Calculated properties

the Ti-containing (21-31) twin boundary (TB) in HCP Ru (on Ru sites, solute coverage 3.21 atoms/nm²) was studied in r²SCAN, where its minimum Ti-Ru internuclear distance equals 2.50 Å, its QTAIM (Bader) atomic charge of the Ti solute equals 1.46 e and its grain boundary expansion relative to the clean boundary, measured along the boundary normal equals 0.08 Å.